Compound, Symmetry, Case, Functional, Remark, Result
amorphous SiO2 with a surface OH concentration of 4.1 per nm², -, "reaction O-H* + O-GaEt2* → (O)2GaEt* + C2H6 (later ligand exchange; following O-H* + GaEt3 → O-GaEt2* + C2H6; the grafted Ga is bonded to one O and one OH of the surface), slab model with a 1.45 nm² lateral cell", transition-state theory on HSE06-D3(BJ)//r²SCAN+rVV10, r2SCAN+rVV10 missed its lab check on barriers; one patch of a glass that a learned potential made, log10 of the rate constant in s⁻¹ at 100 °C -0.8; log10 of the rate constant in s⁻¹ at 200 °C 2.0; log10 of the rate constant in s⁻¹ at 300 °C 3.8; log10 of the rate constant in s⁻¹ at 400 °C 5.1
Rh self-diffusion along the Σ5 (001) twist grain boundary in fcc Rh, -, -, RPBE, the same calculation in r2SCAN missed its lab check; may depend on the cell's width, SIA formation energy of Rh 1.50 eV
"wurtzite ZnO alloyed with Li and Ga at 8.33% and 8.33% of the cation sites, respectively", -, "zero stress, one Zn40Li4Ga4O48 special quasirandom structure (SQS)", r²SCAN+rVV10, -, average Bader charge of Zn 1.29 e; average Bader charge of Li 0.89 e; average Bader charge of Ga 1.91 e; average Bader charge of O -1.30 e
low-density amorphous structure of InGaZnO4 at 5.53 grams per cubic centimetre, -, "In atom (with a share of the trapped electrons; neighbours O at 2.14, 2.21, 2.24 and 2.36 Å; nearest metal Ga at 2.80 Å; 1.82 Å from the defect) at an O vacancy (charge 0; the missing O was bonded to 1 In, 1 Ga and 1 Zn; nearest metals Ga at 1.6 Å, In at 1.8 Å, Zn at 1.9 Å, Zn at 3.1 Å and Zn at 3.1 Å)", r2SCAN meta-GGA, a learned potential made the glass; includes a lasting rearrangement of the glass, number of s electrons gained within the atom's sphere on introducing the defect 0.13
Ru(CH3C(CH2)CHC(CH2)CH2) adsorbed on Ru(10-15), -, -, rev-vdW-DF2, -, shortest Ru_ads–Ru_surf distance 2.48 Å; shortest C–Ru bond length between adsorbate and surface 2.17 Å; d_max(Ru-C) within the adsorbate 2.25 Å; max. C-C bond length (adsorbate) 1.52 Å
amorphous In-Ga-Zn oxide (In:Ga:Zn = 2:1:2), -, "O atom (bonded to 3 In and 1 Zn; 3.07 Å from the defect) at an O vacancy (charge +2; the missing O was bonded to 1 In and 3 Zn; nearest metals Zn at 1.8 Å, Zn at 2.7 Å, In at 3.1 Å, Zn at 3.5 Å and Ga at 3.6 Å)", r2SCAN meta-GGA, such values missed their lab check; a learned potential made the glass; includes a lasting rearrangement of the glass, ¹⁷O quadrupole coupling C_Q (eQV_zz/h) 0.71 MHz; quadrupolar asymmetry 0.71
amorphous Ga2O3, -, "O atom (neighbours Ga at 1.90 Å (which has 4 O), Ga at 1.92 Å (4 O), Ga at 1.97 Å (5 O); 2.55 Å from the defect) at an O vacancy (charge +1; the missing O was bonded to 3 Ga; nearest metals Ga at 1.7 Å, Ga at 1.9 Å, Ga at 2.1 Å, Ga at 3.0 Å and Ga at 3.5 Å)", HSE06 on r²SCAN geometries, a learned potential made the glass; this form is never the stable one in HSE06, s-projected atomic spin population (PAW sphere) 0.010 electrons; p component of the local spin magnetization in the PAW sphere 0.039 electrons
"hydroxylated anatase TiO2(001), with 4.7 terminal OH per nm²", -, "Cl atom (in Cl2HOTi; bonded to Ti; one of 2 alike) of the adsorbed product of the step O-TiCl3* + H2O → O-TiCl2(OH)* + HCl (earlier: TiCl4 binds at O-H and loses Cl as HCl), coverage 0.78 per nm²", r²SCAN ΔSCF on r²SCAN+rVV10 geometries, "its lab check passed, but had no case like this; the real surface's full reconstruction is left out; the product may have lower forms", BE(Cl 2p3/2) relative to E_vac of the surface prior to adsorption (single-line experimental calibration) 204.12 eV
reaction NH3* + F* → NH2* + HF* on the Ir(111) surface, -, -, harmonic transition-state theory on r²SCAN+rVV10//rev-vdW-DF2, the same calculation in rev-vdW-DF2 missed its lab check on barriers, "log10 of the reverse rate constant in s⁻¹ at 300 °C, per site at unit coverages 8.4"
gaseous Pb(OH)3⁺, -, "singlet, cation of: trihydroxolead", ωB97X-D3(BJ), -, ZPE correction 1.086 eV; lowest harmonic frequency 90 cm-1; harmonic wavenumber of the highest-frequency mode 3780 cm-1
gas-phase dissociative ionization e⁻ + Ni(MeCp)(allyl) → Ni(MeCp)⁺ + allyl + 2 e⁻, -, -, B2GP-PLYP-D3(BJ)//ωB97X-D3(BJ), not checked against measurements; the double hybrid and the other functionals disagree; a ground state's spin is unsure, thermodynamic energy threshold E_thr at 0 K 10.66 eV
a single Ru adatom on W(110) with Bi in a quarter of its top layer, -, -, r²SCAN+rVV10, "not checked against measurements; the adatom is metastable, as it's lower once it enters or rearranges the surface; it may sink or react before it hops; probably depends on the cell's size; the added element's arrangement is assumed", "minimum activation energy for surface diffusion by hopping 1.322 eV; E_exch, barrier for swapping with a top-layer atom 0.128 eV"
clean W(110) compared with amorphous SiO2 with an OH density of 4.1 nm⁻², -, "initial uptake of (cyclopentadienyl)tris(dimethylamido)hafnium after the inhibitor butanoic acid (100 Pa; a layer with a one-molecule gap in each cell wherever it stays), precursor partial pressure 10 Pa", transition-state theory on optB88-vdW//r²SCAN+rVV10 (no better than guessing on published processes), "r2SCAN+rVV10 missed its lab check on sticking probabilities; first steps on ideal surfaces, not a film's selectivity; one patch of a glass that a learned potential made; the slab has a lower form; this approach missed its lab check on selectivity; uptake on SiO2 is rough; uptake on W(110) is rough", decadic logarithm of the uptake rate ratio r(W(110))/r(SiO2) at 150 °C -0.6; decadic logarithm of the uptake rate ratio r(W(110))/r(SiO2) at 250 °C -2.5; decadic logarithm of the uptake rate ratio r(W(110))/r(SiO2) at 350 °C -3.8
clean TiN (100) facet, -, "bis(tert-butylimido)bis(dimethylamido)molybdenum adsorbed on a full inhibitor layer of butanal (bound by butanal → C4H7O* + ½ H2; 5.6 per nm²), less one molecule per cell,, 1.78 nm² of surface per supercell", rev-vdW-DF2//r²SCAN+rVV10, not checked against measurements, "adsorption energy for molecular (undissociated) adsorption, negative if favourable -0.66 eV"
cubic SrTiO3, Pm-3m, "interstitial H, in the growth that favours it most, with chemical potentials relative to the elements of -0.71 eV for H", r²SCAN with HSE06 band edges, a lower state may be missing; not checked against measurements, formation energy E_f of the defect with charge +1 for a Fermi level at the top of the valence band -1.34 eV; energy of defect formation with the Fermi level at the gap centre 0.32 eV
•Si≡Si_3 centre near the interface of Si(001)/SiO2/Al2O3, -, "0.7 Å inside the Si from interface 4, where its bottom (001) surface meets SiO2", HSE06 hybrid DFT, one site in one model; one charge is only metastable; this method failed its lab check, "vertical (Franck–Condon) transition level from charge state +1 to 0, above EV of Si 0.29 eV; structural relaxation energy after vertical charging, q = +1 to q = 0 0.31 eV; 1D configuration coordinate offset ΔQ, charge states +1/0 3.0 amu^½ Å"
"(Al, Ta) co-doped rutile TiO2 with 1 Al and 1 Ta on Ti sites in 8 formula units", -, "lowest-energy configuration found, (101) film coherently strained to SnO2, space group P1", HSE06 on r²SCAN+rVV10 geometries, not checked against measurements; for one orientation of the dopants, calculated band gap 3.68 eV
gaseous CH2CNH, -, at 10 Pa with 100 Pa N2 as the bath gas, unimolecular rate theory on ωB97M-V//PBE0-D3(BJ), this method missed its lab check on main-group rates; faster routes may be missing, "log₁₀ k_uni,tot (s⁻¹), upper bound for one-step decomposition at T = 100 °C -27.0; log₁₀ k_uni,tot (s⁻¹), upper bound for one-step decomposition at T = 200 °C -18.4; log₁₀ k_uni,tot (s⁻¹), upper bound for one-step decomposition at T = 300 °C -12.8; log₁₀ k_uni,tot (s⁻¹), upper bound for one-step decomposition at T = 400 °C -9.0; minimum possible temperature for the overall single-step unimolecular decomposition rate to reach 0.01 s⁻¹ 730 °C"
"freestanding (110)-oriented HfO2 thin film 7 cation layers thick, cut from the ferroelectric orthorhombic Pca2_1 phase", -, "polar axis along c, clean surfaces", r²SCAN+rVV10, the same calculation in HSE06 missed its lab check; the k-mesh can miss a band edge, ionization energy from the bulk VBM at the surface with the higher vacuum level 6.37 eV; bulk-referenced IP of the surface with the lower vacuum energy 6.25 eV
cubic Laves phase MgCu2, -, DFT-r2SCAN optimised crystal structure, LAK, -, Fermi velocity averaged over the Fermi surface 9.65 ×10⁵ m/s
a Ga dangling bond (backed by two As and one O) near the interface of Al2O3 on Ga-terminated GaAs(001), -, "0.7 Å into the GaAs from interface 1, the upper cation-terminated (001) face of GaAs against Al2O3", HSE06 hybrid DFT, one site in one model; a metastable level; this method failed its lab check on Si and SiC; includes rebonding, "optical (vertical) defect level for charge +1 → 0, referenced to the valence band edge of GaAs 1.75 eV; structural relaxation energy after vertical charging, q = +1 to q = 0 0.60 eV; optical (vertical) defect level for charge 0 → +1, referenced to the valence band edge of GaAs 0.34 eV; structural relaxation energy after vertical charging, q = 0 to q = +1 0.80 eV; 1D configuration coordinate offset ΔQ, charge states +1/0 7.1 amu^½ Å"
gas-phase dissociation Zn(OH)(iPr-amd)⁺ → Zn(OH)⁺ + iPr-amd, -, "iPr-amd: N,N'-diisopropylacetamidinato", ωB97M-V//ωB97X-D3(BJ), not checked against measurements, D(0 K) 4.95 eV
intermediate (IM) formed from TiI4 and SiH2 en route to the insertion product Ti(SiH2I)I3 in the gas phase, -, "total spin 0, having both the existing and the new bonds", PBE0-D3(BJ)//ωB97X-D3(BJ), not checked against measurements, 298 K enthalpy referenced to the isolated reactants -147.4 kJ/mol
the gas-phase reaction MoF6 → MoF5 + F, -, -, a collision-limit estimate on ωB97M-V//PBE0-D3(BJ), "not checked against measurements; may be wrong, to judge by measurements", log10 of an upper bound on the high-pressure rate constant in s⁻¹ at 200 °C -19.4; log10 of an upper bound on the high-pressure rate constant in s⁻¹ at 300 °C -12.7; log10 of an upper bound on the high-pressure rate constant in s⁻¹ at 400 °C -8.1